DFT results

| formula | symmetry | case | method | remark | result |
|---|---|---|---|---|---|
| ZnGa2O4 | I41/amd | Cr_{Zn}, 1 of 4 replaced | hybrid DFT (HSE06) | doubtful: the cell's symmetry or starting geometry may have kept it from a lower structure | calculated largest eigenvalue gap in the neighborhood of the Fermi level 1.570 eV; calculated gap between the highest occupied and lowest unoccupied levels 1.570 eV |
| Ge5Si11 | Cm | - | DFT (PBEsol) | - | calculated largest eigenvalue gap in the neighborhood of the Fermi level 0.431 eV; calculated gap between the highest occupied and lowest unoccupied levels 0.431 eV |
| Zn8SSeTe6 | Pmm2 | neutral Te-on-Zn antisite (next to 1 S and 3 Te), 32-atom cell | DFT (r2SCAN) | - | calculated largest eigenvalue gap in the neighborhood of the Fermi level 0.925 eV; calculated gap between the highest occupied and lowest unoccupied levels 0.000 eV |
| Hg3PI3 | Pm | - | hybrid DFT (HSE06) | - | calculated largest eigenvalue gap in the neighborhood of the Fermi level 1.629 eV; calculated gap between the highest occupied and lowest unoccupied levels 1.629 eV |
| ordered SiS0.5Se1.5 | Cm | Sb_{Se} (site 3 of 3), 1 of 18 replaced | DSH | - | calculated largest eigenvalue gap in the neighborhood of the Fermi level 2.529 eV; calculated gap between the highest occupied and lowest unoccupied levels 2.529 eV; total spin moment per cell 1 μB; highest spin moment of any atom 0.557 μB |
| Ba2CaPd3O6 | Fmmm | Sr_{Ba} (8-fold site), dopant: Sr, 12.5% | DFT (PBEsol) | - | calculated largest eigenvalue gap in the neighborhood of the Fermi level 1.340 eV; calculated gap between the highest occupied and lowest unoccupied levels 1.340 eV |
| CdIn2O4 | I41/amd | Se_{Cd}, 1 of 4 replaced | r²SCAN+rVV10 | - | calculated largest eigenvalue gap in the neighborhood of the Fermi level 1.124 eV; calculated gap between the highest occupied and lowest unoccupied levels 0.156 eV |
| β-Al2TiO5 | Cmcm | - | GW (G₀W₀@r²SCAN) | - | calculated largest eigenvalue gap in the neighborhood of the Fermi level 5.660 eV; calculated gap between the highest occupied and lowest unoccupied levels 5.660 eV |
| TeOSe | P21/m | - | DSH | - | calculated largest eigenvalue gap in the neighborhood of the Fermi level 1.981 eV; calculated gap between the highest occupied and lowest unoccupied levels 1.981 eV |
| Na2MgSnSe4 | I-4 | Li_{Na} (site 1 of 2), 1 of 8 replaced | rev-vdW-DF2 | - | calculated largest eigenvalue gap in the neighborhood of the Fermi level 1.705 eV; calculated gap between the highest occupied and lowest unoccupied levels 1.705 eV |
| BaZn2Si2O7 | Cmcm | Ge substituting for Si, 1 in 4 | M06-SX | - | calculated largest eigenvalue gap in the neighborhood of the Fermi level 5.389 eV; calculated gap between the highest occupied and lowest unoccupied levels 5.389 eV |
| ordered Cs2AuAs0.5Sb0.5 | Amm2 | Au_{Sb}×, simulation box of 32 atoms | r²SCAN0 | - | calculated largest eigenvalue gap in the neighborhood of the Fermi level 1.818 eV; calculated gap between the highest occupied and lowest unoccupied levels 1.818 eV |
| AlSCl | - | free-standing 2D crystal | hybrid DFT (HSE06) | - | calculated largest eigenvalue gap in the neighborhood of the Fermi level 4.773 eV; calculated gap between the highest occupied and lowest unoccupied levels 4.773 eV |
| K2MnGeF6 | R-3 | Al_{Ge}, 1 of 4 replaced | hybrid DFT (HSE06) | - | calculated largest eigenvalue gap in the neighborhood of the Fermi level 3.319 eV; highest spin moment of any atom 4.624 μB |
| SrCuNiF6 | C2 | Cu_{i}×, simulation box of 27 atoms | hybrid DFT (HSE06) | - | calculated largest eigenvalue gap in the neighborhood of the Fermi level 1.845 eV; calculated gap between the highest occupied and lowest unoccupied levels 0.245 eV; total spin moment per cell 8 μB; highest spin moment of any atom 1.788 μB |
| ordered Cd0.25Hg0.75Te | P-4m2 | - | SOGGA11 | - | calculated largest eigenvalue gap in the neighborhood of the Fermi level 0.381 eV; calculated gap between the highest occupied and lowest unoccupied levels 0.381 eV |